{"compound": "Ir2PdZn4", "space_group": "#139", "system": "neutral vacancy on the Pd sublattice, 28 atoms per supercell", "method": "r2SCAN", "mean radial shift ⟨Δr⟩ of the defect's first neighbours (negative if inward) [Å]": -0.087, "largest atomic shift in the host crystal [Å]": 0.087}
{"compound": "W2CoPt", "space_group": "I4/mmm", "system": "neutral Co vacancy, 36-atom cell", "method": "r2SCAN", "mean radial shift ⟨Δr⟩ of the defect's first neighbours (negative if inward) [Å]": -0.005, "largest atomic shift in the host crystal [Å]": 0.045}
{"compound": "ordered Cd0.25Zn0.75O", "space_group": "#166", "system": "neutral antisite Zn on the Cd sublattice, 32 atoms per supercell", "method": "r2SCAN", "mean radial shift ⟨Δr⟩ of the defect's first neighbours (negative if inward) [Å]": -0.107, "largest atomic shift in the host crystal [Å]": 0.108}
{"compound": "HfNiZn11", "space_group": "P-1", "system": "neutral Zn vacancy (next to 2 Ni and 8 Zn), 26-atom cell", "method": "r2SCAN", "mean radial shift ⟨Δr⟩ of the defect's first neighbours (negative if inward) [Å]": -0.104, "largest atomic shift in the host crystal [Å]": 0.187}